When the reaction Si3H8(g) + H* → SiH3* + Si2H6(g) (exchange with a surface group; the two bonds swap partners) at a surface Sn atom next to Ge on H-covered Ge(001)-2×1 (2.56 nm² cell) is calculated with RPBE//r2SCAN+rVV10 (remark: not checked against measurements), the activation energy from the adsorbed state is 1.82 eV, the saddle-point energy relative to the separated reactants is 2.25 eV, the reverse barrier from the adsorbed products is 2.27 eV and the overall reaction barrier, maximum energy rise from any state to a subsequent state, including product desorption is 2.25 eV.
When F on O's site next to Lu on Hf's site in monoclinic HfO2 (space group P21/c) (charge +1, spin 1/2, on the O site with 3 Hf at a mean 2.08 Å, about C1 symmetry) is calculated with HSE06, the combined contribution of all fluorine atoms to the net spin magnetisation is 0.00 electrons, the combined contribution of all hafnium atoms to the net spin magnetisation is -0.04 electrons, the combined contribution of all lutetium atoms to the net spin magnetisation is 0.00 electrons and the combined contribution of all oxygen atoms to the net spin magnetisation is 1.03 electrons.
When the Sn_Se defect in ordered Mg0.125Zn0.875Se (space group F-43m) (ordered-alloy host, Wyckoff position 16e, coordinated by 4 Zn atoms (mean bond length 2.47 Å)) is calculated with DD-RSH-CAM, the charge-state transition level (-1/-2) referenced to the VBM is 2.88 eV and the charge-state transition level (-1/-2) under the CBM is 0.33 eV.
We ran rev-vdW-DF2 on CHOH adsorbed on Rh(211) precovered with 1.7 acac per nm² (1.78 nm² cell, acac: acetylacetonate) and found that its smallest bond length between C of the adsorbate and Rh of the surface is 2.04 Å, its intra-adsorbate C–H bond length is 1.11 Å, its intra-adsorbate C–O bond length is 1.36 Å and its intra-adsorbate O–H bond length is 1.00 Å.
We ran r2SCAN-D4/SMD//B3LYP-D4 on NH3-mediated hydrolytic cleavage of the Si–H bond of SiH3-H in water (3 additional explicit water molecules, 1 M etchant, associative mechanism) (remark: this method missed its lab check; in ωB97M-V/SMD it lies below a neighboring minimum, so is no barrier from that side) and found that its ΔG‡ for H transfer via TS3 measured from the separated reactants at 25 °C is 58.8 kJ/mol.
When an O atom (neighbours Ga at 1.88 Å (which has 4 O), Ga at 1.95 Å (3 O), Zn at 2.01 Å (5 O), In at 2.32 Å (5 O); 2.52 Å from the defect) at an O vacancy (charge 0; the missing O was bonded to 2 In, 1 Ga and 1 Zn; nearest metals Zn at 1.5 Å, Ga at 1.7 Å, In at 2.2 Å, In at 2.7 Å and In at 3.2 Å) in amorphous oxide with a metal composition of In:Ga:Zn = 3:2:1 is calculated with r2SCAN with a full core hole (remark: such values missed their lab check; a learned potential made the glass), the O K-edge onset energy relative to that of the same atom in the defect-free cell is -0.66 eV and the E_centroid(with defect) − E_centroid(without defect) for the same atom's O K-edge absorption is -0.26 eV.
When an extra Co atom in amorphous Ge2As3Se5 (mean over cells' lowest sites) is calculated with PBEsol on r2SCAN geometries (remark: not checked against measurements; a learned potential made the glass; the guest binds to a flaw of the glass in some cells), the charge-state transition level (+2/+1) referenced to the VBM is 0.23 eV, the charge-state transition level (+1/0) referenced to the VBM is 0.31 eV and the charge-state transition level (0/-1) referenced to the VBM is 0.93 eV.
When the recoil ejection of AlF from the surface of initially bare Al(110), then modified (added F: 6.7 per nm²) (kick along the outward normal to the group AlF as a whole with ligands that it shared with its neighbours, which has 7 Al-Al and 1 F-Al bonds to the surface and whose Al lies 3.85 Å below the highest atom, 0.90 nm² cell at 0 K) is calculated with r2SCAN+rVV10 on r2SCAN geometries (remark: the same calculation in r2SCAN missed its lab check on differences between elements' cohesive energies), the frozen-geometry removal energy E_rem of neutral AlF is 4.38 eV.
When a Zn atom (bonded to 4 O at 1.89 to 2.23 Å) in amorphous oxide with a metal composition of In:Ga:Zn = 1:2:1 (defect-free, melt-quenched sample 6) is calculated with LAK on r2SCAN geometries (remark: such values missed their lab check; a learned potential made the glass), the zinc-67 quadrupolar coupling C_Q is 27.9 MHz.
We ran r2SCAN+rVV10 on initially bare ZrN(100) with 2.4 N per nm² removed and 2 O put in place of each (cell area 0.84 nm²) (remark: a rebuilt layer, which a real surface needn't reach; from a provisional projection) and found that its initial-state average ICOHP of the back bonds to N left unbroken, for surface Zr that gains 1 added O neighbours is -3.42 eV and its average Zr-N back-bond ICOHP after surface modification (unbroken bonds, surface Zr with 1 added O) is -3.65 eV.
When gaseous Mo(OMe) (name: methoxomolybdenum) is calculated with binary-encounter-Bethe (BEB) theory on G0W0 levels//ωB97X-D3(BJ) (remark: not checked against measurements), the Maxwellian-averaged ionization rate coefficient at an electron temperature of 2 eV is 1.1e-15 m³/s, the Maxwellian-averaged ionization rate coefficient at an electron temperature of 3 eV is 5.9e-15 m³/s, the Maxwellian-averaged ionization rate coefficient at an electron temperature of 5 eV is 2.7e-14 m³/s and the Maxwellian-averaged ionization rate coefficient at an electron temperature of 10 eV is 1.1e-13 m³/s.
We ran HSE06 on the Ga_Zr-Si_Zr complex in monoclinic ZrO2 (charge 0, spin 1/2, about C1 symmetry, nucleus: Ga with 6 O at 1.92 to 2.10 Å, part of the defect, 4.93 Å from the atom with the most spin) (remark: a lower, rearranged state exists; the isotropic part lacks core polarization) and found that its Fermi contact term for ⁶⁹Ga is 0.23 MHz and its b(⁶⁹Ga) (axial hf term, A∥ = a + 2b) is 0.25 MHz.